With r2SCAN, we obtain for Ti-segregated Cu(111)/wz-AlN(000-1) coincidence interface, N-terminated (most stable site, solute coverage 1 atom per 0.72 nm², 13:9 coincidence cell, 13.9° rotation, AlN strained -2.2% and -2.2%) (remark: an idealized interface, with no sites tried inside the AlN) a nearest N neighbour distance from the Ti solute of 2.08 Å, a nearest Cu neighbour distance from the Ti solute of 2.56 Å, a nearest Al neighbour distance from the Ti solute of 2.71 Å, a Bader charge of the Ti solute of 1.73 e, an on-site moment of the Ti solute by Hirshfeld population analysis of 0.00 μB and a Voronoi atomic volume of segregated Ti of 12.6 Å³.